Computed values

| Crystal | Space group | Functional | Result |
|---|---|---|---|
| Zr₅Pb₃Sb | P6₃/mcm | r²SCAN | interband ε2 (3 eV) 18; interband ε2 (5 eV) 12 |
| ZrIrAl₅ | P4/mmm | r²SCAN | interband ε2 (0.5 eV) 18; interband ε2 (0.75 eV) 24; interband ε2 (1 eV) 19; interband ε2 (1.25 eV) 19; interband ε2 (1.5 eV) 16; interband ε2 (2 eV) 17 |
| YAuGa₃ | I-4m2 | r²SCAN | interband ε2 (3 eV) 19; interband ε2 (5 eV) 7.9 |
| ZrCo₄Sn | F-43m | r²SCAN | interband ε2 (0.5 eV) 39; interband ε2 (0.75 eV) 34; interband ε2 (1 eV) 50; interband ε2 (1.25 eV) 45; interband ε2 (1.5 eV) 43; interband ε2 (2 eV) 32 |
| TiPdAl₅ | P4/mmm | r²SCAN | interband ε2 (3 eV) 18; interband ε2 (5 eV) 9.2 |
| Sr2Au3Sn | Imm2 | r²SCAN | interband ε2 (3 eV) 4.8; interband ε2 (5 eV) 5.5 |
| FeRhAu₂ | P4mm | r²SCAN | interband ε2 (0.5 eV) 72; interband ε2 (0.75 eV) 58; interband ε2 (1 eV) 52; interband ε2 (1.25 eV) 32; interband ε2 (1.5 eV) 27; interband ε2 (2 eV) 22 |
| C₂₀H₂₀F₆PS₁₂ | P1 | r2SCAN+rVV10 | interband ε2 (0.5 eV) 0.90; interband ε2 (0.75 eV) 1.1; interband ε2 (1 eV) 0.03; interband ε2 (1.25 eV) 1.7; interband ε2 (1.5 eV) 1.4; interband ε2 (2 eV) 0.09 |
| TiTa₃Mn₂ | P4/mmm | r²SCAN | interband ε2 (0.5 eV) 40; interband ε2 (0.75 eV) 30; interband ε2 (1 eV) 25; interband ε2 (1.25 eV) 27; interband ε2 (1.5 eV) 36; interband ε2 (2 eV) 29 |
| WMoCo | Fddd | r²SCAN | interband ε2 (0.5 eV) 90; interband ε2 (0.75 eV) 68; interband ε2 (1 eV) 54; interband ε2 (1.25 eV) 43; interband ε2 (1.5 eV) 40; interband ε2 (2 eV) 38 |
| GaZr₄Se₈ | R-3m | r2SCAN+rVV10 | interband ε2 (3 eV) 6.3; interband ε2 (5 eV) 9.7 |
| NbCuAuZn | P4mm | r²SCAN | interband ε2 (3 eV) 16; interband ε2 (5 eV) 10 |